Formula  Case  Functional  Remark  Single stable charge state over the full range of E_F in the Si gap [e]
O vacancy close to the Si(110)/SiO2 interface  layer: amorphous SiO2, distance from interface 2: 5.5 Å, bonded atoms: 2 Si  HISS  one site in one model; shallow levels aren't counted  0.00
N dangling bond (backed by two Si) with O in place of the N near the interface of Si4O5N2 on Si(001)  within non-crystalline Si4O5N2, 4.5 Å from interface no. 2  HSE06  one site in one model; shallow levels aren't counted  0.00
Si dangling bond (backed by two Si and one O) with B in place of the Si near the interface of HfO2/SiO2 on Si(001)  depth 0.6 Å in the Si, upper (001) face against SiO2, interface 1  HISS  one site in one model; shallow levels aren't counted  0.00
an O vacancy near the interface of HfO2 on Si(001)  2.6 Å into the amorphous HfO2 from interface 2, the lower (001) face of Si against HfO2, at a site bonded to 3 Hf  HISS  one site in one model; shallow levels aren't counted; a lower structure may be missing  2